Simulation summary

Task: estimate the PBEsol result for Sc8Mn3SnN2 (Amm2).
Answer: total magnetic moment per atom 0.51 Bohr magnetons per atom

Task: estimate the rVV10 result for ZrPtS4 (P2/m) (+1% uniaxial strain along [001]) (remark: doubtful).
Answer: orientationally averaged effective hole mass (harmonic average) 0.646 m_e

Task: estimate the LAK result for rosiaite (PbSb₂O₆).
Answer: orientationally averaged effective hole mass (harmonic average) 0.704 m_e

Task: estimate the optPBE-vdW result for PbAg₂IrF₈ (P2/m).
Answer: total magnetic moment per atom 0.08 Bohr magnetons per atom